Computed values

Calculations on an O atom (bonded to 4 Zn; 2.80 Å from the defect) at an O vacancy holding one H (charge +1; as H on metal; the missing O was bonded to 1 In, 1 Ga and 2 Zn; nearest metals Ga at 1.8 Å, Zn at 2.0 Å, In at 2.5 Å, Zn at 2.6 Å and Ga at 3.2 Å) in In-Ga-Zn oxide (amorphous, 1:1:4 metal atomic ratio) with HSE06 on r2SCAN geometries (remark: such values missed their lab check; a learned potential made the glass) yield a ¹⁷O quadrupole coupling C_Q (eQV_zz/h) of 3.14 MHz.